First-principles data

Compound  Theory  Remark  Ta-H distance in the transition state (breaking bond) [Å]  H-H distance in the transition state (forming bond) [Å]  Magnitude of the transition state's imaginary frequency (rigid slab) [cm-1]  Net Bader charge on the adsorbate in the transition state [e]  Zero-point correction to the forward barrier [eV]
the reaction TaH2* + H* → TaH* + H2* on N-terminated ε-TaN(10-11)  rev-vdW-DF2  freeing the products takes more than this barrier; an earlier saddle may be higher; a reactant or product has no intact minimum  3.07  0.99  458  0.23  -0.08